At the r²SCAN+rVV10 level, CePb2LiSe4 [P2/m] shows a net magnetic moment μ of 0.00 μB per atom.